crystal	symmetry	system	theory	mean transverse normal strain [%]
rhombohedral GaAl₃O₆	R3, no. 146	-1% uniaxial strain along [11-20]	GGA-PBEsol	0.265
quartz (silicon(IV) oxide)	P3₁21, no. 152	+1% uniaxial strain along [0001]	GGA-PBEsol	-0.112
rhombohedral LaYGa₂O₆	R32, no. 155	-1% uniaxial strain along [0001]	GGA-PBEsol	0.228
hexagonal CsMgCl3	P63/mmc	+1.5% uniaxial strain along [0001]	GGA-PBE	-0.165
alpha-moly disilicide	-	+1.2% uniaxial strain along [001]	GGA-PBE	-0.208
trigonal Ti₂CN	P3̄m1, no. 164	+2.25% uniaxial strain along [0001]	GGA-PBE	-0.363
Sc2AlN3	I4/mmm	+1% uniaxial strain along [110]	GGA-PBE	-0.229
rhombohedral CaSnO₃ (calcium metastannate)	R3̄, no. 148	+0.5% uniaxial strain along [0001]	GGA-PBEsol	-0.107
ScInN2	R-3m	+1.5% uniaxial strain along [0001]	GGA-PBE	-0.272
tetragonal Ca₂Cd₆SiGe	P4mm, no. 99	-2.4% uniaxial strain along [001]	GGA-PBEsol	0.864
Ba3SrNb2O9	P63/mmc	+1.5% uniaxial strain along [1-100]	GGA-PBEsol	-0.446
hexagonal NbRuB	P6̄2m, no. 189	+1.5% uniaxial strain along [11-20]	GGA-PBE	-0.477